Simulation summary

Bi diffusion via vacancies in iridium monosilicide [Pnma, #62] (substitutional on the Si site, paired with a Si vacancy, b < a < c setting, chemical potentials limited by the elemental phases or spontaneous vacancy formation, competing compounds neglected) was studied in optB86b-vdW on r2SCAN geometries (remark: the same calculation in r2SCAN missed its lab check; an upper bound; diffusion in real samples may be far faster), where its diffusion activation energy at the equilibrium vacancy concentration under Ir-rich conditions equals 3.06 eV and its diffusion activation energy at the equilibrium vacancy concentration under Si-rich conditions equals 4.36 eV. Within r2SCAN ΔSCF, O-site C next to Hf-site Sc in baddeleyite-type hafnium oxide (charge +3, on the O site with 3 Hf at 2.04 to 2.14 Å, atom: C with 2 O at 1.33 to 1.36 Å, 2 Hf at 2.34 to 2.62 Å and 1 Sc at 2.39 Å, part of the defect) (remark: such values missed their lab check) is found to have an initial-state term of ΔEB(C 1s) (reference: interstitial C, defect charge +4) of -2.60 eV.